Calculated properties

| Crystal | Symmetry | System | Functional | Result |
|---|---|---|---|---|
| ZrIrRhIn | I-4m2 | - | r²SCAN | average DOS within approximately ±0.4 eV of the Fermi level 0.285 states/eV per atom |
| Sc₃Pd₂In₄ | P3, No. 143 | - | HSE | average DOS within approximately ±0.4 eV of the Fermi level 0.287 states/eV per atom |
| V₈CdIr₇ | I4mm, No. 107 | mid pair | TM | average DOS within approximately ±0.4 eV of the Fermi level 0.944 states/eV per atom |
| Y₄Pt₆ZnPdCd₄ | Cm, No. 8 | - | r²SCAN | average DOS within approximately ±0.4 eV of the Fermi level 0.412 states/eV per atom; formation energy referenced to the P3m1 phases of Y₂Pt₃PdCd₂ and Y₂Pt₃ZnCd₂ -1.858 meV atom⁻¹ |
| KCr4O8 | I4/m | neutral Cr vacancy, 26-atom cell | r2SCAN+rVV10 | average DOS within approximately ±0.4 eV of the Fermi level 0.240 states/eV per atom; near-EF spin polarization 100 %; net spin magnetic moment per cell 12 μ_B; maximum site-projected spin moment 1.922 μ_B |
| YAg₅Al₇ | C2, No. 5 | Ga on the Al site (Ga_Al) (next to 6 Ag, 7 Al and 1 Y), on 1 of 14 sublattice sites | r²SCAN | average DOS within approximately ±0.4 eV of the Fermi level 0.241 states/eV per atom |
| WZnAl₂ | I4̄m2, No. 119 | Zr on the W site (Zr_W), on 1 of 9 sublattice sites | vdW-DF3-opt1 | average DOS within approximately ±0.4 eV of the Fermi level 0.260 states/eV per atom |
| Ge₃C₂ | I4̄m2, No. 119 | neutral C-site vacancy (V_C) (site 1 of 2), 50-atom supercell | GFN1-xTB (tight binding) | average DOS within approximately ±0.4 eV of the Fermi level 0.119 states/eV per atom |
| ZrTiSn | P4/nmm, No. 129 | - | HSEsol | average DOS within approximately ±0.4 eV of the Fermi level 0.678 states/eV per atom |
| MgLa₂Pt₃Sn₄ | P4̄m2, No. 115 | - | r²SCAN | average DOS within approximately ±0.4 eV of the Fermi level 0.373 states/eV per atom |
| Hf₂AgZn₂ | P4/mbm, No. 127 | neutral interstitial N (Nᵢ), 30-atom supercell | GGA-PBEsol | average DOS within approximately ±0.4 eV of the Fermi level 0.546 states/eV per atom |
| Y₂Ni₄Ga₃Si | P4̄m2, No. 115 | neutral Ni-site vacancy (V_Ni) (site 2 of 3), 30-atom supercell | HSE | average DOS within approximately ±0.4 eV of the Fermi level 0.434 states/eV per atom |